Simulation summary

Q: What does r2SCAN+rVV10 give for a rutile TiO2 supercell (16 formula units) with 1 In substituting for Ti and 1 Cl for O (most stable ordering identified (Cm), optimized at zero stress) (remark: not checked against measurements; the rutile cell can't hold a distortion that may lower it)?
A: The O-projected weight of the valence band edge is 0.95, the fraction of Ti character at the bottom of the conduction band is 0.95 and the fraction of O character at the bottom of the conduction band is 0.05.